Within ωB97M-V//r²SCAN+rVV10, the reaction O-H* + MoO2(acac)2 → O-MoO2(acac)* + Hacac (MoO2(acac)2 = bis(acetylacetonato)dioxomolybdenum) on amorphous TiO2 with 4.1 OH/nm² (cell footprint 1.46 nm²) (remark: r2SCAN+rVV10 missed its lab check on barriers; a lower path may exist; a lower, reacted state exists; one patch of a glass that a learned potential made; the saddle may be that of another motion) is found to have an activation barrier (from the adsorbed state) of 0.88 eV.
a free-standing (001) slab of monoclinic (P21/c) Hf0.5Zr0.5O2 with 6 cation layers (Hf and Zr ordered in alternating planes, 1 × (O → NH) per face per 27 Å² surface cell) was studied in r²SCAN+rVV10 (remark: not checked against measurements), where its surface stress along the cell's 5.11 Å edge (positive if tensile) equals 2.11 N/m, its surface stress perpendicular to the cell's 5.11 Å edge (positive if tensile) equals 4.10 N/m and its magnitude of the shear surface stress along the cell's 5.11 Å edge equals 5.07 N/m.
The reaction Hf* + 4 F* + 2 Hacnac(g) → Hf vacancy + HfF2(acnac)2(g) + 2 HF(g) (acnac = 4-iminopent-2-en-2-olate) at a top Hf atom (originally bonded to 6 F) on HfF4 surface with (100) orientation (simulation cell with a 1.52 nm² cross-section parallel to the surface) was studied in HSE06-D3(BJ)//r²SCAN+rVV10 (remark: r2SCAN+rVV10 missed its lab check on which materials etch), where its overall reaction energy per atom removed equals 2.97 eV.
Within r²SCAN, H_i-F_O in beta-gallium oxide (0 charge state, on the oxygen site with 3 gallium neighbors between 1.84 and 1.94 Å) (remark: such values missed their lab check, which had only other elements) is found to have an initial-state Ga 2p binding-energy shift from the perfect crystal (one atom 1.5 Å from the defect's centre) of -0.05 eV, an initial-state Ga 2p binding-energy shift from the perfect crystal (one atom 2.2 Å from the defect's centre) of 0.44 eV, an initial-state Ga 2p binding-energy shift from the perfect crystal (one atom 2.6 Å from the defect's centre) of -0.30 eV, an initial-state Ga 2p binding-energy shift from the perfect crystal (one atom 3.0 Å from the defect's centre) of 0.23 eV and an initial-state Ga 2p binding-energy shift from the perfect crystal (one atom 4.2 Å from the defect's centre) of -0.24 eV.
Within rev-vdW-DF2, CH3CH2CH2C on Si-terminated Mo3Si(110) is found to have a shortest bond from adsorbate C to surface Si of 1.91 Å, a shortest bond from adsorbate C to surface Mo of 2.11 Å and a longest C-C bond length within the adsorbate of 1.54 Å.
the gas-phase reaction TiCl3(OMe) → TiCl2(OMe) + Cl was studied in CCSD(T)//PBE0-D3(BJ), where its bond dissociation enthalpy at 298 K equals 387.9 kJ/mol.
Within r²SCAN+rVV10, rutile TiO2 with 1 Ga for Ti and 1 P for Ti in 8 formula units (lowest arrangement found, stress-free, space group Cm) (remark: not checked against measurements; functionals give different space groups) is found to have a mean bond length of Ti of 1.939 Å, a shortest bond of Ti of 1.833 Å, an effective coordination number of Ti of 5.7, a largest displacement of Ti from its ideal site of 0.11 Å, a mean bond length of P of 1.663 Å and a shortest bond of P of 1.585 Å.
The reaction Ca(acac)* + F* + Sn(acac)2(g) → Ca(acac)2* + SnF(acac)(g) at a top Ca atom (originally bonded to 7 F) on CaF2 surface with (111) orientation (simulation cell with a 1.52 nm² cross-section parallel to the surface) was studied in ωB97M-V//r²SCAN+rVV10 (remark: not checked against measurements; crowded by its periodic images), where its reaction energy of the ligand's uptake equals 0.14 eV.
Within r²SCAN+rVV10, wurtzite GaN ((0001) film at -1% biaxial strain, uniform polarization reversal through the layered hexagonal structure) is found to have a volume per cation site (at the transition state) of 22.13 Å³, a c/a ratio (at the transition state) of 1.643 and a calculated band gap (at the transition state) of 2.68 eV.
Within RPBE, non-defect Si-O bond near the interface of a-SiO2 covered by a-HfO2 (1.3 Å into the amorphous SiO2 from interface 1, total charge 0, reaction: Si-O + a free H atom → Si• + H-O) (remark: one path at one site in one model; the bonds that change differ from those named; the path may cross electronic states; an end point may not be fully relaxed; more than one step, with one saddle converged; not checked against measurements) is found to have a forward barrier of 1.68 eV.
the gas-phase abstraction Rh(cod)Cp + OH → Rh(cyclo[CH2CH2CHCHCH2CHCHCH])Cp + H2O (cod: 1,5-cyclooctadiene) was studied in ωB97X-D3(BJ), where its C-H distance (reacting bond in the first reactant) equals 1.10 Å, its C-H Mayer bond order (reacting bond in the first reactant) equals 0.93, its Hirshfeld charge on the Rh in the first reactant equals 0.35 e and its Hirshfeld charge on the C at the reaction site in the first reactant equals -0.08 e.
oxidation by aqueous HO2⁻ of the Ge–Ge bond in germanium modeled as a Ge(GeH3)F2–GeH3 cluster (stepwise oxidation mechanism, 3 additional explicit waters, etchant concentration 1 mol/L) was studied in LC-ωPBE-D3(BJ)/SMD//B3LYP-D4 (remark: this method missed its lab check; ωB97M-V's barriers for Ge and SiGe are far above those from measured etch rates), where its Gibbs energy barrier at 25 °C (largest rise from the reactants or any minimum reached first, even off the path) equals 109.9 kJ/mol and its log10 of the Eyring rate per bond in s⁻¹ (25 °C, 1 mol/L of etchant) equals -6.5.
Within rev-vdW-DF2, the reaction B2* → 2 B* on Si-terminated PtSi(011) (axes b < a < c) (remark: not checked against measurements) is found to have a reaction energy (each species adsorbed separately) of 0.63 eV.
wurtzite ZnO alloyed with Mg at 4.17% of the cation sites (stress-free, one Zn46Mg2O48 SQS, most favourable unconstrained ferroelectric reversal path identified in a cell of 48 f.u.) was studied in r²SCAN+rVV10, where its volume per cation site (at the transition state) equals 23.91 Å³, its c/a ratio (at the transition state) equals 1.607 and its calculated band gap (at the transition state) equals 1.31 eV.
the asymmetric 8.2° tilt grain boundary about [0001], (1 -2 1 0)/(3 -8 5 0) in hcp Ru was studied in r²SCAN + Landauer transport (remark: this method missed its lab check; a lower structure may exist), where its specific resistance equals 0.278 fΩ m², its mean electron reflection probability (incident from the (1 -2 1 0) grain) equals 28.5 %, its mean electron reflection probability (incident from the (3 -8 5 0) grain) equals 29.2 % and its Landauer conductance per area equals 1.039 ×10¹⁵ S/m².
Within HSE06-D3(BJ)//r²SCAN+rVV10, the etch step Cl2(g) → Cl (near the surface, with no covalent bond to it) + Cl (on a further Si), with none of the surface's bonds parted (the first reaction of Cl2 near the Si-Si back bond of (*Si)SiCl3; once the site has reacted with 2 Cl2) on Cl-terminated Si0.5Ge0.5(100)-(2×1) surface with one Cl per dimer atom (simulation cell with a 1.22 nm² cross-section parallel to the surface) (remark: r2SCAN+rVV10 missed its lab check on barriers; a higher saddle may lie on the way; a lower path may exist; another bond may react more easily; includes the strain of a crowded layer; one random arrangement of the alloy) is found to have an activation barrier (from the adsorbed state) of 1.36 eV, a transition-state energy (relative to the separated reactants) of 1.13 eV, a reverse barrier of 0.12 eV and an overall barrier (largest rise from any state to a later one) of 1.36 eV.
the Si-terminated (112) slab of tetragonal WSi2 with In substituted at one Si site 0.5 Å below the surface was studied in RPBE on rescaled rev-vdW-DF2 geometries (remark: the same calculation in rev-vdW-DF2 missed its lab check on pure metals), where its substitution energy (In taken from gaseous InH3 minus 3/2 H2, Si returned to solid Si) equals -1.34 eV and its segregation energy (from the like site 4.4 Å deep, negative if this site is favored) equals -2.15 eV.
The etch step *AlCl + HCl(g) → *AlCl-Cl + H (on 1 N) (HCl splitting its H-Cl bond; once the site has reacted with 1 HCl) on clean AlN(10-10) surface (computational cell spanning 0.93 nm² in the surface plane) was studied in RPBE//r²SCAN+rVV10 (remark: not checked against measurements), where its adsorption energy before reaction (negative if bound) equals -0.39 eV.
calcium-doped Hf0.5Zr0.5O2 in the polar Pca2_1 phase, Ca on 3.12% of cation sites with compensating V_O on 1.56% of O sites (-3% biaxial strain relative to the polar phase's (001) plane, lowest-energy orientation for this phase, one Zr16Hf15CaO63 SQS cell) was studied in GGA-PBEsol (remark: not checked against measurements), where its energy relative to the polar Pca21 film equals -59.3 meV per formula unit.
Within r²SCAN+rVV10, GaMe3 adsorbed on aminated monoclinic HfO2(001), with 3.8 bridging NH2 and 3.8 bridging OH per nm² (coverage 0.95 per nm², intact) (remark: the surface is metastable, as it has a lower form) is found to have a deformation energy of the surface of 0.14 eV, a deformation energy of the adsorbate of 0.39 eV, an interaction energy of the deformed adsorbate and surface of -1.62 eV and a nonlocal dispersion term of the adsorption energy of -0.44 eV.
the gas-phase reaction Mo(MeCp)(CO)(NO) + cyclo[NHSiH2NHSiH2] → MoH(cyclo[NSiH2NHSiH2])(MeCp)(CO)(NO) (second reactant: a molecular model of a silazane ring of two Si; surface modeled: silicon nitride) was studied in ωB97X-D3(BJ) (remark: a structure keeps a stray imaginary mode), where its activation entropy at 298 K and 1 bar (from separated reactants, singlet path) equals -171.4 J/(mol K) and its zero-point contribution to the activation enthalpy (from separated reactants, singlet path) equals -7.9 kJ/mol.
Mn migration by the vacancy mechanism in Mo2N (space group I41/amd) (on Mo's site, paired with a vacancy of Mo) was studied in optB86b-vdW on r²SCAN geometries (remark: not checked against measurements; the host's order may not be its lowest; the perfect host can distort, which makes this less sure; may not be converged with the cell's size), where its solute-vacancy binding energy (positive if they attract) equals -0.19 eV.
H_i-N_O in cubic yttrium oxide (space group Ia-3) (ground-state configuration in each charge state) was studied in r²SCAN (remark: the pair may not be bound; not checked against measurements), where its relaxation volume (charge -2, Fermi level at the valence band top) equals 8.3 Å³, its relaxation volume (charge -2, Fermi level at the conduction band bottom) equals -0.4 Å³, its slope of the formation energy with tensile biaxial strain in the (001) plane (charge -2, Fermi level at the valence band top, minimum over orientations) equals -79 meV/%, its slope of the formation energy with tensile biaxial strain in the (001) plane (charge -2, Fermi level at the valence band top, maximum over orientations) equals -74 meV/%, its slope of the formation energy with tensile strain under uniaxial stress along [110] (charge -2, Fermi level at the valence band top, minimum over orientations) equals -49 meV/% and its slope of the formation energy with tensile strain under uniaxial stress along [110] (charge -2, Fermi level at the valence band top, maximum over orientations) equals -11 meV/%.
Within r²SCAN-D4//ωB97X-D3(BJ), the reaction RhF(CO)2(g) → Rh(CO)2(g) + F(g) (remark: not checked against measurements) is found to have a bond dissociation energy at 0 K of 4.57 eV.
the reaction Al(acac)Cl* → Al(acac)* + Cl* on Al-terminated θ-CuAl2(001) (acac: acetylacetonate) was studied in RPBE//rev-vdW-DF2 (remark: the surface itself rearranges), where its activation barrier from the adsorbed reactant equals 0.91 eV.
Within optB88-vdW//rev-vdW-DF2, the Langmuir–Hinshelwood reaction of TaNF3* with H* yielding TaNF2* and HF* on N-terminated epsilon-TaN(10-11) (remark: the same calculation in rev-vdW-DF2 missed its lab check; freeing the products takes more than this barrier; probably too high; only an estimate, as no saddle converged; a reactant or product has no intact minimum) is found to have an activation barrier from the separately adsorbed reactants of 2.61 eV.
gaseous InMe(AsH3)⁺ (doublet, cation of: (arsine)(methyl)indium) was studied in ωB97X-D3(BJ), where its zero-point energy equals 1.618 eV.
Within B2GP-PLYP-D3(BJ)//ωB97X-D3(BJ), dissociative electron capture by gaseous Ni(CO)3(PF3) to form the Ni(CO)2(PF3)⁻ anion and neutral CO (remark: not checked against measurements) is found to have a thermochemical threshold energy at 0 K of 0.46 eV.
gaseous NiCl(cod) (name: chloro(1,5-cyclooctadiene)nickel) was studied in ωB97M-V//ωB97X-D3(BJ) (remark: not checked against measurements), where its adiabatic electron affinity (the anion is rearranged) equals 0.60 eV.
Within PBEsol + transition-state theory with r²SCAN vibrations, the Al vacancy on Al-terminated L12 Al3Lu(110) (ideal cut, lowest-energy termination) (remark: the same calculation in r2SCAN missed its lab check on pure metals' adatoms; a lower path may exist; this ideal face wouldn't be stable in equilibrium) is found to have a log10 of the defect's own diffusion coefficient in cm²/s at 300 °C (across [001]) of -13.1, a log10 of the surface mass-transport diffusivity δD in cm³/s at 100 °C (across [001], stoichiometric crystal) of -32.0, a log10 of the surface mass-transport diffusivity δD in cm³/s at 300 °C (across [001], stoichiometric crystal) of -24.2 and a log10 of the surface mass-transport diffusivity δD in cm³/s at 400 °C (across [001], stoichiometric crystal) of -22.0.
the fcc Rh Σ29(423)/[11-2] symmetric tilt boundary was studied in r²SCAN, where its radius of the largest interstitial hole, to the nearest nucleus equals 2.19 Å.
Within scalar-relativistic r²SCAN, an isolated pair of neutral Cl and Ag atoms (lowest electronic state found, spin-unrestricted) is found to have an expectation value of S² (2 Å apart) of 0.00.